Computed values

1. MgZrPtAg (F-43m, No. 216): r²SCAN D(E) averaged from about 0.4 eV below to about 0.4 eV above EF 0.602 states/eV per atom
2. IrNiSi (F-43m, No. 216), Ga_Si, 1/8 substitution: r²SCAN D(E) averaged from about 0.4 eV below to about 0.4 eV above EF 0.440 states/eV per atom
3. Co6HfTi2Si6 (Fmmm, No. 69): GGA-PBEsol D(E) averaged from about 0.4 eV below to about 0.4 eV above EF 0.602 states/eV per atom
4. aluminum (I4/mmm, No. 139): GGA-PBEsol D(E) averaged from about 0.4 eV below to about 0.4 eV above EF 0.402 states/eV per atom
5. MgZr5In6 (P-1), neutral In interstitial, 24-atom cell: r²SCAN+SOC D(E) averaged from about 0.4 eV below to about 0.4 eV above EF 0.511 states/eV per atom
6. NbRh (P4/mmm, No. 123), Na_Nb, 1/16 substitution: GGA-PBEsol D(E) averaged from about 0.4 eV below to about 0.4 eV above EF 0.852 states/eV per atom
7. YSi3 (I4/mmm), Ti substituting for Y (site 2 of 2), 25% Ti: mBEEF D(E) averaged from about 0.4 eV below to about 0.4 eV above EF 0.427 states/eV per atom
8. La2Ir4InGa3 (P-4m2, No. 115): WC D(E) averaged from about 0.4 eV below to about 0.4 eV above EF 0.494 states/eV per atom
9. HfAu2Al (Fm-3m, No. 225): r²SCAN D(E) averaged from about 0.4 eV below to about 0.4 eV above EF 0.267 states/eV per atom
10. WCr4Ga (F-43m), Pb substituting for Ga, 1 in 4: GGA-PBEsol D(E) averaged from about 0.4 eV below to about 0.4 eV above EF 0.819 states/eV per atom
11. TiNb3C3 (R3m, No. 160), V_C[0] (site 2 of 3), simulation box of 28 atoms: HSE D(E) averaged from about 0.4 eV below to about 0.4 eV above EF 0.367 states/eV per atom
12. MnFeAs (F-43m, No. 216), Mo_Mn, 1/8 substitution: GGA-PBEsol D(E) averaged from about 0.4 eV below to about 0.4 eV above EF 0.604 states/eV per atom, spin polarization around the Fermi energy 93.66 %, net spin magnetic moment per cell 15 μ_B, maximum atom-resolved spin moment 2.513 μ_B
13. Ni3GeSi2 (P2_1/m, No. 11): r²SCAN+rVV10 D(E) averaged from about 0.4 eV below to about 0.4 eV above EF 0.292 states/eV per atom
14. lanthanum vanadite (R-3c, No. 167): GGA-PBEsol (remark: not the ground state) D(E) averaged from about 0.4 eV below to about 0.4 eV above EF 0.496 states/eV per atom, spin polarization around the Fermi energy 81.85 %, maximum atom-resolved spin moment 1.484 μ_B; vs experiment: LaVO3 (phase not stated): ordered moment 1.3 μB (for V, C-type antiferromagnetic phase, approximate)
15. FeSi-type PtAl, Cu_Al, 1/16 substitution: HSE D(E) averaged from about 0.4 eV below to about 0.4 eV above EF 0.269 states/eV per atom
16. Ba4Zn3AgPb4 (Imm2, No. 44): GGA-PBEsol D(E) averaged from about 0.4 eV below to about 0.4 eV above EF 0.557 states/eV per atom, mixing energy relative to BaZnPb and BaAgPb in the P63/mmc structure -7.371 meV atom⁻¹